Simulation summary

| compound | case | functional | remark | Hirshfeld moment on Sr [Bohr magnetons] | total magnetisation [Bohr magnetons] |
|---|---|---|---|---|---|
| one Sr atom on free-standing pristine monolayer 1H-MoS2 | where it lands | r2SCAN+rVV10 | the spin state depends on the k-mesh | 0.02 | 2 |
| Sr single atom on pristine InSe monolayer, free-standing | where the adatom comes to rest | r2SCAN+rVV10 | the spin state depends on the k-mesh | 0.00 | 0 |